Simulation summary

Gd8MnTa7O32 (C2) by r2SCAN -> D_calc 8.56 g cm⁻³, formation energy with respect to competing phases 23 meV atom⁻¹, E_coh per atom 7.17 eV per atom
hexagonal Re3InN6 (P6322) by r2SCAN -> D_calc 10.67 g cm⁻³, formation energy with respect to competing phases -89 meV atom⁻¹, E_coh per atom 5.53 eV per atom
SiSe (Cmcm) by vdW-DF-cx -> D_calc 3.67 g cm⁻³, formation energy with respect to competing phases 43 meV atom⁻¹
tetragonal zirconium silicon selenide (ZrSiSe) (I4/mmm) by r2SCAN -> D_calc 5.45 g cm⁻³, formation energy with respect to competing phases 93 meV atom⁻¹, E_coh per atom 5.41 eV per atom, density of states at the Fermi level 0.19 per eV per atom; vs observed: ZrSiSe (tetragonal, P4/nmm): density 5.98 g/cm³ (X-ray density)
Na4RhH4F (I4/m) by r2SCAN -> D_calc 2.56 g cm⁻³, E_coh per atom 2.67 eV per atom
hexagonal Sc4C2SbH2 (P63/mmc) by r2SCAN -> D_calc 4.33 g cm⁻³, formation energy with respect to competing phases -5 meV atom⁻¹, E_coh per atom 5.09 eV per atom, density of states at the Fermi level 0.23 per eV per atom
orthorhombic copper vanadium selenide (Cu3VSe4) (Pmn21) by r2SCAN -> D_calc 5.49 g cm⁻³, formation energy with respect to competing phases 89 meV atom⁻¹, E_coh per atom 3.80 eV per atom
rhombohedral Zr24N31 (R3) by r2SCAN -> D_calc 7.01 g cm⁻³, formation energy with respect to competing phases 102 meV atom⁻¹, E_coh per atom 6.90 eV per atom, density of states at the Fermi level 0.08 per eV per atom
cubic AlW3 (Pm-3n) by r2SCAN -> D_calc 15.63 g cm⁻³, formation energy with respect to competing phases -13 meV atom⁻¹, E_coh per atom 6.96 eV per atom, density of states at the Fermi level 0.39 per eV per atom
hexagonal Sn3Ba (P63/mmc) by r2SCAN -> D_calc 6.30 g cm⁻³, formation energy with respect to competing phases 30 meV atom⁻¹, density of states at the Fermi level 0.40 per eV per atom
rhombohedral Ni4BP7 (R3) by LDA -> D_calc 5.15 g cm⁻³, formation energy with respect to competing phases 224 meV atom⁻¹, density of states at the Fermi level 0.13 per eV per atom
Li2Ta5Os3Ir3Al2Sn3 (C2) by r2SCAN -> D_calc 13.73 g cm⁻³, formation energy with respect to competing phases 113 meV atom⁻¹, E_coh per atom 6.37 eV per atom
tetragonal Cd2SiTe4 (I-4) by r²SCAN+rVV10 -> D_calc 5.59 g cm⁻³, formation energy with respect to competing phases 2 meV atom⁻¹, E_coh per atom 2.81 eV per atom
monoclinic Li3NaS2 (P21/m) by r2SCAN -> D_calc 1.90 g cm⁻³, formation energy with respect to competing phases 41 meV atom⁻¹, E_coh per atom 3.37 eV per atom
Ag2CdSiTeS3 (Cm) by r2SCAN -> D_calc 4.98 g cm⁻³, formation energy with respect to competing phases 72 meV atom⁻¹, E_coh per atom 3.28 eV per atom
orthorhombic SnLa31O32Se8S16 (Pmm2) by r2SCAN -> D_calc 5.60 g cm⁻³, formation energy with respect to competing phases 26 meV atom⁻¹